DFT results

* CuNb2S5O (space group P1), +4.5% uniaxial deformation along [010]: HSE06 mean density of states in a window of roughly ±0.2 eV centred on EF 0.218 states/eV per atom, energy difference ΔE with respect to the unstrained lattice 6.491 meV/atom, σ (uniaxial, tension positive) 2.116 GPa
* Co2NiAl3 (space group P4/mmm): AM05 mean density of states in a window of roughly ±0.2 eV centred on EF 0.580 states/eV per atom
* MgLaYAl intermetallic (space group F-43m): HSE06 mean density of states in a window of roughly ±0.2 eV centred on EF 0.464 states/eV per atom, mean magnitude of the group velocity on the Fermi surface 4.038 10⁵ m/s, isotropic shear modulus μ (Hill approximation) 36.16 GPa, VRH Young's modulus 87.51 GPa, stiffness matrix element C11 75.45 GPa, stiffness matrix element C12 37.73 GPa
* Zr6Ge2Al (space group P-62m): r²SCAN-L mean density of states in a window of roughly ±0.2 eV centred on EF 1.054 states/eV per atom
* SrRhSi (space group P4/nmm): BEEF-vdW mean density of states in a window of roughly ±0.2 eV centred on EF 0.519 states/eV per atom
* In2AlNSb2 (space group P3m1), external pressure of 6 GPa: PBEsol mean density of states in a window of roughly ±0.2 eV centred on EF 0.236 states/eV per atom, direction-averaged Drude plasma frequency 2.523 eV, ab-plane unscreened plasma frequency 2.817 eV, ħω_p,c 1.797 eV, orientation-averaged ρλ product 48.52 10⁻¹⁶ Ω m², basal-plane ρλ 40.34 10⁻¹⁶ Ω m²
* Ti4CO (space group P2/m): r2SCAN mean density of states in a window of roughly ±0.2 eV centred on EF 0.826 states/eV per atom
* TaPd (space group P4/nmm), +1.5% biaxial strain in the (001) plane: LDA mean density of states in a window of roughly ±0.2 eV centred on EF 0.594 states/eV per atom, mean magnitude of the group velocity on the Fermi surface 4.258 10⁵ m/s
* TiNiCuSi2 (titanium nickel copper silicide) (space group I-4m2): SG4 mean density of states in a window of roughly ±0.2 eV centred on EF 0.387 states/eV per atom
* LaPdAg2 intermetallic (space group R3m), at the lattice parameters of LaPdCu2: MN12-L mean density of states in a window of roughly ±0.2 eV centred on EF 0.428 states/eV per atom, mean magnitude of the group velocity on the Fermi surface 5.394 10⁵ m/s
* W2Co3Cu intermetallic (space group R-3m): LDA (VWN) mean density of states in a window of roughly ±0.2 eV centred on EF 1.426 states/eV per atom, maximum atom-resolved spin moment 0.000 Bohr magnetons
* PtNi5Sn2 intermetallic (space group I4/mmm): MS0 (remark: doubtful: the average over energy may be far from the value at the Fermi level itself, and can even change the other way) mean density of states in a window of roughly ±0.2 eV centred on EF 0.563 states/eV per atom
* HfZn2 intermetallic (space group P-3m1): optB86b-vdW mean density of states in a window of roughly ±0.2 eV centred on EF 0.379 states/eV per atom
* Y3Ru2Ni intermetallic (space group P4/mmm), (110) in-plane biaxial strain of +2%, no out-of-plane cell relaxation: LAK mean density of states in a window of roughly ±0.2 eV centred on EF 0.451 states/eV per atom
* Lu2SnSe (lutetium tin selenide) (space group R-3m): SCAN+rVV10 mean density of states in a window of roughly ±0.2 eV centred on EF 0.372 states/eV per atom, mean magnitude of the group velocity on the Fermi surface 4.741 10⁵ m/s
* AuCu2SbS4 (space group I-42m), -2% uniaxial strain along [001]: PBEsol+D3 mean density of states in a window of roughly ±0.2 eV centred on EF 0.144 states/eV per atom
* V4ZnInN2 (vanadium zinc indium nitride) (space group P-6m2): r²SCAN+rVV10+SOC mean density of states in a window of roughly ±0.2 eV centred on EF 0.693 states/eV per atom
* Ba3GeN (space group Pm-3m): optB88-vdW mean density of states in a window of roughly ±0.2 eV centred on EF 1.397 states/eV per atom
* Mg5Y (space group Cmmm), +2.4% shear strain between [001] and [100]: revTPSS mean density of states in a window of roughly ±0.2 eV centred on EF 0.588 states/eV per atom, energy difference ΔE with respect to the unstrained lattice 1.461 meV/atom, stress in shear 0.817 GPa
* V5Mo3 (space group P4/mmm), on the lattice of Ta5Mo3: r2SCAN mean density of states in a window of roughly ±0.2 eV centred on EF 1.396 states/eV per atom
* IrCu7 intermetallic (space group Fm-3m): MS2 mean density of states in a window of roughly ±0.2 eV centred on EF 0.478 states/eV per atom
* NiGe (nickel germanide) (space group P2_13): r2SCAN (remark: doubtful: the average over energy may be far from the value at the Fermi level itself, and can even change the other way) mean density of states in a window of roughly ±0.2 eV centred on EF 0.387 states/eV per atom
* Nb2Pd2LiAg intermetallic (space group Amm2), at the lattice parameters of Zr2Pd2LiAg: LDA mean density of states in a window of roughly ±0.2 eV centred on EF 0.796 states/eV per atom
* Sn2InN (tin indium nitride) (space group R3m): PBEsol mean density of states in a window of roughly ±0.2 eV centred on EF 0.381 states/eV per atom, mean magnitude of the group velocity on the Fermi surface 8.325 10⁵ m/s